r²SCAN gives SnHgSr in #186 a cell volume per atom of 29 Å³/atom.